{"compound": "(101) surface of α-cristobalite SiO₂ with 4.9 NH₂ groups per nm²", "system": "band of the antisymmetric N-H stretch of weakly hydrogen-bonded NH2 bonded to Si (one mode per cell) at the reacting site before the step N-H* + SiMe3(NMe2) → N-SiMe3* + HNMe2, supercell cross-section 1.6 nm²", "method": "rev-vdW-DF2", "remark": "such values missed their lab check in r2SCAN+rVV10; one of several forms of this termination", "harmonic wavenumber [cm-1]": 3500}
{"compound": "β-Si₃N₄(0001) surface terminated with 6.0 NH₂ and 6.0 NH per nm²", "system": "band of the rock of NH2 bonded to Hf and Si (mixed with the twist of NH2 bonded to Hf and Si; one mode per cell) at the reacting site before the step N-HfCl3* + NH3 → N-HfCl2(NH2)* + HCl (earlier: HfCl4 binds at N-H and loses Cl as HCl), supercell cross-section 1.5 nm²", "method": "rev-vdW-DF2", "remark": "such values missed their lab check in r2SCAN+rVV10; less sure, as it couples to atoms that were held", "harmonic wavenumber [cm-1]": 831}
{"compound": "Si(100)-(2×1) with coadsorbed OH and H (one pair per dimer, all OH along one edge of the dimer row)", "system": "band of the twist of CH2 bonded to C and N (the higher in wavenumber of 2 such; 2 modes per cell) at the reacting site after the step O-H* + Hf(NEtMe)4 → O-Hf(NEtMe)3* + HNEtMe, supercell cross-section 1.2 nm²", "method": "PBEsol", "remark": "the product may have lower forms", "harmonic wavenumber (intensity-weighted mean) [cm-1]": 1283}
{"compound": "Ru(0001) (clean)", "system": "band of the antisymmetric B-Cl stretch of Cl bonded to B and Ru (mixed with the Ru-B stretch of B bonded to two Cl and three Ru; one mode per cell) at the reacting site after the step BCl3 → BCl2* + Cl*, supercell cross-section 1.0 nm²", "method": "r2SCAN+rVV10", "remark": "such values missed their lab check in r2SCAN+rVV10; the product may have lower forms", "harmonic wavenumber [cm-1]": 591}